## amorphous In-Ga-Zn oxide (In:Ga:Zn = 2:1:3), In atom (bonded to 5 O; to 6 O without the defect; 2.50 Å from the defect) at an O vacancy (charge +2; the missing O was bonded to 3 In and 1 Zn; nearest metals In at 2.2 Å, Zn at 2.4 Å, In at 2.4 Å, In at 2.5 Å and Zn at 2.8 Å)
r²SCAN results
remark: not checked against measurements; a learned potential made the glass; without the cell's charged background, about 0.2 eV higher per unit of positive charge; with the core hole its sign may differ
initial-state contribution to the In 1s binding energy shift from the average over In atoms in the defect-free film: -0.09 eV
initial-state ΔBE(In 1s) vs. the same atom without the defect: 0.32 eV

## Ga7AlAs8 (space group F-43m), C in an interstitial position, ordered alloy, elemental reference states for all atomic chemical potentials
rev-vdW-DF2 with HSE06 band edges results
remark: a lower state may be missing; not checked against measurements
energy of defect formation with the Fermi level at the gap centre: 4.63 eV
thermodynamically stable charge state at E_F = E_VBM + E_g/2: 0.00 e

## Si, Fe–B complex (Fe_i–B_Si), charge state +1, Cs symmetry, close to C3v
RPBE at r²SCAN's lattice results
mean B–Si distance over 4 neighbors of the defect B atom in a 64-site cell with one k-point: 2.126 Å

## m-ZrO2, Ta–La complex (Ta_Zr–La_Zr), charge -1, spin 1/2, about C1 symmetry, nucleus: O with 1 Ta at 2.14 Å and 3 Zr at 2.17 to 2.26 Å, 2.14 Å from the atom with the most spin
HSE06 results
¹⁷O HFC principal value A_ii (lowest in magnitude): 4.06 MHz
¹⁷O HFC principal value A_ii (second largest in magnitude): 5.15 MHz
¹⁷O A-tensor eigenvalue of largest magnitude: -5.46 MHz
core contribution to the ¹⁷O Fermi contact term: 1.31 MHz

## MgO (space group Fm-3m), N on O's site next to N on O's site, charge +3, spin 1/2, about C2v symmetry, nucleus: O with 6 Mg at 2.09 to 2.12 Å, 2.83 Å from the atom with the most spin
DD-PBE0 on HSE06 geometries results
¹⁷O hyperfine coupling (A_xx + A_yy + A_zz)/3: 0.79 MHz
uniaxial hyperfine constant b of the oxygen-17 nucleus (A∥ = a + 2b): 0.10 MHz
electric quadrupole interaction constant eQV_zz/h of O-17: -0.41 MHz
site spin magnetisation (Voronoi-cell integration): -0.001 electrons

## clean InP(110) surface, surface In atom (bonded to 3 P, and to F of the adsorbate; 0.4 Å below the adsorbate-free surface's top heavy atom; one of 2 alike) beside reacted SF6 (split into F3S (with no bond to the surface), 2 × F (on In) and F (on P)), adsorption density 0.68 nm⁻²
r²SCAN on r²SCAN+rVV10 geometries results
remark: other products may be lower
ground-state QTAIM charge of In: 1.10 e
Bader charge of In with the core hole (hole charge included): 1.29 e

## pristine molybdenum (110) surface, one impact of a neutral 5 eV F atom, 0 K slab, normal-incidence trajectory whose line lies 0.87 Å from one Mo at the top and 0.84 Å from another Mo 2.1 Å under the top
r²SCAN molecular dynamics results
remark: one trajectory, not a mean
largest depth attained by F along the inward normal from the uppermost host atom (negative above it): -0.99 Å
distance of closest approach between the projectile and any Mo atom: 1.46 Å
largest kinetic energy acquired by a recoiling Mo atom of the target: 2.61 eV

## 2H-MoSe2 (P63/mmc) with a substitutional Re_Mo density of 6.7×10²⁰ cm⁻³ (4.17% of the Mo sublattice), periodically doped bulk layered solid, neutral dopants, cell held at the pristine r2SCAN+rVV10 size and shape, no spin-orbit interaction
TASK on r²SCAN+rVV10 geometries results
remark: not checked against measurements
energy of the electron valley a fraction 0.25 from K toward H, referenced to the CBM, undoped host: 0.032 eV
doping-induced change in the energy of the conduction valley at 0.25 of the way along K→H relative to the CBM: -0.007 eV
energy depth of the K valence valley under the valence band edge, undoped host: 0.330 eV
shift on doping of the K hole-valley depth below the valence band maximum: -0.002 eV

## ScPtGa (space group Pnma), (101)-oriented single crystal, current in the (101) plane at 90° to [010], completely diffuse boundary scattering at the surfaces
r²SCAN + a Boltzmann size-effect model results
remark: not checked against measurements; its bulk resistivity comes from a calculation that missed its lab check
295 K resistivity of a 5 nm-thick film: 57.3 micro-ohm cm
295 K resistivity of a 10 nm-thick film: 45.1 micro-ohm cm
295 K resistivity of a 20 nm-thick film: 38.9 micro-ohm cm

## polar Pca2₁ HfO2 with anion-site N at 3.12% and charge-compensating O vacancies at 1.56% of the O sites, (111) film, +2% biaxial strain, Hf32O61N2 supercell, uniform switching with polar and spacer layers exchanging roles
PBEsol results
remark: not checked against measurements
energy offset of the reversed-polarization state from the starting state, without dopant migration: 26.0 meV per formula unit
P_sp (half the switching charge along c): 46.0 μC/cm2

## amorphous In-Ga-Zn oxide (In:Ga:Zn = 1:4:1), 12 O atoms (those within 4 Å of the defect) at an O vacancy (charge +2; the missing O was bonded to 3 Ga; nearest metals Ga at 1.7 Å, Ga at 2.3 Å, Ga at 2.3 Å, Ga at 3.4 Å and Ga at 3.6 Å)
r²SCAN results
remark: not checked against measurements; a learned potential made the glass; without the cell's charged background, about 0.2 eV higher per unit of positive charge
mean O 1s ΔBE (initial state, same atoms, defective minus defect-free): 0.26 eV

## H-terminated GaN(0001)-(2×2) with N adatoms, reaction NH2(g) + H* → NH3(g) (abstraction by a radical) at a surface N adatom, 1.05 nm² surface cell
rev-vdW-DF2//r²SCAN+rVV10 results
remark: not checked against measurements; the surface has already gained unpaired spins
adsorption energy of the reactant before it reacts (negative values mean binding): -1.71 eV